Simulation summary

compound	case	method	remark	result
second intermediate in the aqueous cleavage of the Si-H bond of Si(GeH3)(OH)2-H (a cluster model of SiGe) by F⁻	3 further explicit waters, etchant at 1 mol/L, associative path; at this point: with the bond broken and a new group on the center	ωB97M-V/SMD//B3LYP-D4	-	charge of the central Si in Knizia's intrinsic atomic orbital scheme 1.61 e; IAO-derived partial atomic charge on the H being displaced -0.51 e; bond order (Wiberg) of the new Si–F linkage 0.59
hydroxylated monoclinic HfO2(-111) with 2.3 terminal and 2.3 bridging OH/nm²	reaction O-Hf(NEtMe)3* → O-HfH(NEtMe)2* + MeN=CHMe (β-hydride elimination; following O-H* + Hf(NEtMe)4 → O-Hf(NEtMe)3* + HNEtMe; the grafted Hf is bonded to two O of the surface), 1.31 nm² surface cell	r²SCAN+rVV10	not checked against measurements	energy barrier 2.04 eV; reverse barrier from the adsorbed products 0.33 eV; overall kinetic barrier for reaction and desorption (largest cumulative climb between any state and a later one) 2.24 eV
an extra H atom in amorphous Ti35Al15N50	in one cell, at the most stable site, with nearby atoms Ti 1.86, Ti 1.89, Ti 1.89, Ti 1.94 Å away	r2SCAN meta-GGA	a learned potential made the glass	Bader charge on H -0.83 e; approximate partial volume of H 1.6 Å3; change in the cell's magnetic moment on adding H -0.30 μB; largest displacement of any host atom (here N) 0.09 Å
gaseous Zr(O)H⁻	singlet, anion of: hydridooxozirconium	r²SCAN-D4//ωB97X-D3(BJ)	-	ΔE_elec(triplet − singlet) 0.15 eV